{"compound": "orthorhombic ZrCuSn", "space_group": "Pnma", "method": "r2SCAN", "interband contribution to ε2 at 0.5 eV": 36, "interband contribution to ε2 at 0.75 eV": 29, "interband contribution to ε2 at 1 eV": 24, "interband contribution to ε2 at 1.25 eV": 19, "interband contribution to ε2 at 1.5 eV": 19, "interband contribution to ε2 at 2 eV": 16}
{"compound": "orthorhombic Ba2Pd2Ge", "space_group": "Fdd2", "method": "r2SCAN", "plasma frequency ωp [eV]": 0.64, "root-mean-square Fermi velocity [×10⁵ m/s]": 2.62, "bulk resistivity × electron mean free path [×10⁻¹⁶ Ω m²]": 371, "lowest Drude plasma frequency [eV]": 0.46, "highest plasma frequency ωp in any direction [eV]": 0.85, "ρ0λ along the best axis [×10⁻¹⁶ Ω m²]": 258}
{"compound": "Nb2WCr", "space_group": "P4/mmm", "method": "r2SCAN", "ρλ product along the least favorable axis [×10⁻¹⁶ Ω m²]": 12.9}
{"compound": "orthorhombic La3Pt4Al4", "space_group": "Immm", "method": "r2SCAN", "V/N [Å^3/atom]": 20.5}
{"compound": "monoclinic Ba6Ag2N", "space_group": "P21/c", "method": "r2SCAN", "V/N [Å^3/atom]": 40.9}
{"compound": "tetragonal CuMg30AlO32", "space_group": "P4/mmm", "method": "r2SCAN", "Pugh ratio (K/G)": 1.32, "longitudinal sound velocity [km/s]": 9.52, "transverse sound velocity [km/s]": 5.85, "Debye velocity [km/s]": 6.45, "Debye characteristic temperature [K]": 914, "minimal lattice thermal conductivity (k_min) [W/m·K]": 2.7}
{"compound": "triclinic C16H12ClN3S", "space_group": "P-1", "method": "r²SCAN+rVV10", "splitting of the top two valence bands [eV]": 0.20}
{"compound": "monoclinic Cd(NH3)2Br2", "space_group": "C2/m", "method": "r²SCAN+rVV10 shifted to the HSE06 gap", "photon energy at which the direct absorption coefficient reaches 1 μm⁻¹ [eV]": 4.82, "calculated onset–gap separation (E_onset − E_gap) [eV]": 0.22, "photon energy at which the direct absorption coefficient reaches 10 μm⁻¹ [eV]": 5.76, "optical absorption coefficient for vertical transitions at a wavelength of 589 nm [per μm]": 0.00, "theoretical maximum power conversion efficiency of a 0.5 μm thick solar cell from direct absorption [%]": 0.0}
{"compound": "orthorhombic C10H14O", "space_group": "Cmc21", "method": "r²SCAN+rVV10", "calculated band gap [eV]": 3.84}
{"compound": "orthorhombic ZrTi2Ni", "space_group": "Cmcm", "method": "r2SCAN", "C44 [GPa]": 29.9, "C55 [GPa]": 59.5, "C66 [GPa]": 79.7}
{"compound": "monoclinic RaCr(AsO4)2", "space_group": "C2/m", "method": "r²SCAN+U", "E_f [eV per atom]": -1.99}
{"compound": "tetragonal Ba5SnI4", "space_group": "I4/m", "method": "HSE06", "calculated Eg^SOC [eV]": 0.00}